Computed values

Q: What does r2SCAN meta-GGA give for ScCoGe [P4/nmm]?
A: The optical reflectivity R at 450 nm is 44 %, the optical reflectivity R at 550 nm is 45 %, the optical reflectivity R at 633 nm is 48 % and the optical reflectivity R at 650 nm is 49 %.

Q: What does r2SCAN meta-GGA give for tetragonal Ni$_4$VZr$_4$P$_4$ [I4/m, no. 87]?
A: The optical reflectivity R at 450 nm is 45 %, the optical reflectivity R at 550 nm is 43 %, the optical reflectivity R at 633 nm is 47 % and the optical reflectivity R at 650 nm is 49 %.

Q: What does r2SCAN meta-GGA give for orthorhombic AgPd$_2$Se [Cmcm, no. 63]?
A: The optical reflectivity R at 450 nm is 53 %, the optical reflectivity R at 550 nm is 52 %, the optical reflectivity R at 633 nm is 53 % and the optical reflectivity R at 650 nm is 54 %.

Task: estimate the r2SCAN meta-GGA result for tetragonal Zn$_4$MgY$_5$ [P4/mmm, no. 123].
Answer: optical reflectivity R at 450 nm 50 %, optical reflectivity R at 550 nm 52 %, optical reflectivity R at 633 nm 51 % and optical reflectivity R at 650 nm 51 %